Computed values

Formula	Case	Functional	Remark	¹⁷O C_Q [MHz]	Quadrupole asymmetry parameter η
a-InGaZnO4 (low density, 5.53 g/cc)	O atom (neighbours Ga at 1.85 Å (which has 4 O), In at 2.07 Å (4 O), In at 2.16 Å (5 O); 2.84 Å from the defect) at an O vacancy (charge +2; the missing O was bonded to 1 In, 1 Ga and 1 Zn; nearest metals Ga at 1.8 Å, Zn at 1.8 Å, In at 2.2 Å, Zn at 2.8 Å and Zn at 3.3 Å)	LAK on r2SCAN geometries	such values missed their lab check; a learned potential made the glass; the sign means little, as η is near 1	-5.71	0.94